Simulation summary

interstitial H in amorphous InGaZnO4, 168-atom sample no. 7
functional: DD-PBE0 + transition-state theory with r2SCAN prefactors
remark: a learned potential made the glass; the activation energy is too high, to judge by measurements
effective activation energy of defect diffusion, charge state +1, 100 to 400 °C: 1.04 eV
base-10 logarithm of the diffusivity prefactor D_0 in cm²/s in the +1 charge state, 100–400 °C: -2.2

interstitial H in amorphous In-Hf oxide (In:Hf = 5:1), 155-atom sample no. 6
functional: HISS + transition-state theory with r2SCAN prefactors
remark: a learned potential made the glass; the activation energy is too high, to judge by measurements on In-Ga-Zn oxides
effective activation energy of defect diffusion, charge state +1, 100 to 400 °C: 1.75 eV
base-10 logarithm of the diffusivity prefactor D_0 in cm²/s in the +1 charge state, 100–400 °C: -0.1

H interstitial in an amorphous In-Si mixed oxide (In:Si = 5:1 by moles of metal), 155-atom model no. 3
functional: HSE06 (relaxed in HSE06) + transition-state theory with r2SCAN prefactors
remark: a learned potential made the glass; the activation energy is too high, to judge by measurements on In-Ga-Zn oxides
effective activation energy of defect diffusion, charge state +1, 100 to 400 °C: 1.46 eV
base-10 logarithm of the diffusivity prefactor D_0 in cm²/s in the +1 charge state, 100–400 °C: -1.0

H_int in a-InGaSnZnO, In:Ga:Sn:Zn = 2:1:1:2, average over samples
functional: HSE06 (relaxed in HSE06) + transition-state theory with r2SCAN prefactors
remark: a learned potential made the glass; the activation energy is too high, to judge by measurements on In-Ga-Zn oxides
effective activation energy of defect diffusion, charge state +1, 100 to 400 °C: 1.30 eV

interstitial H in amorphous In-W oxide (In:W = 14:1), mean over samples
functional: HISS + transition-state theory with r2SCAN prefactors
remark: a learned potential made the glass; the activation energy is too high, to judge by measurements on In-Ga-Zn oxides
effective activation energy of defect diffusion, charge state +1, 100 to 400 °C: 1.35 eV

O vacancy in amorphous In–Zn–O with a cation ratio In:Zn of 1:3, 153-atom model no. 1
functional: HSE06 (relaxed in HSE06) + transition-state theory with r2SCAN prefactors
remark: a learned potential made the glass; not checked against measurements; corrected for the glass's own relaxation
effective activation energy of defect diffusion, charge state +2, 100 to 400 °C: 1.44 eV
base-10 logarithm of the diffusivity prefactor D_0 in cm²/s in the +2 charge state, 100–400 °C: -1.3

H interstitial in an amorphous Sn-Zn mixed oxide (Sn:Zn = 1:1 by moles of metal), 155-atom model no. 1
functional: r2SCAN + transition-state theory
remark: a learned potential made the glass; the activation energy is too high, to judge by measurements on In-Ga-Zn oxides
effective activation energy of defect diffusion, charge state +1, 100 to 400 °C: 1.29 eV
base-10 logarithm of the diffusivity prefactor D_0 in cm²/s in the +1 charge state, 100–400 °C: -1.4